First-principles data

When a silicon vacancy close to the Si(001)/Si₃N₄ interface (1.2 Å into the Si from interface 1, at a site bonded to 2 N + 2 Si) is calculated with DFT (r2SCAN) (remark: one site in one model; one charge is only metastable; the defect moves or rebonds away from this site; includes a wider rearrangement of the stack; its rebonding leaves an atom further out short of a bond; the same calculation in HSE06 missed its lab check), the Fermi energy relative to the Si VBM at which charge states -1 and -2 are equally stable is 1.28 eV.
We ran DFT (r2SCAN) on a silicon vacancy close to the Si(001)/Si₄O₅N₂ interface (0.6 Å into the Si from interface 2, at a site bonded to 2 O + 2 Si) (remark: one site in one model; one charge is only metastable; includes a wider rearrangement of the stack; the carrier is trapped on other atoms nearby; the same calculation in HSE06 missed its lab check) and found that its Fermi energy relative to the Si VBM at which charge states +1 and 0 are equally stable is -0.80 eV.